HSE06 gives the (11-20) CoCu2 surface in P-6m2, #187 (4.9 Å film) a calculated energy gap of 0.0 eV.
AM05 predicts that CaYPTe in R3m, #160 has a calculated energy gap of 0.3 eV.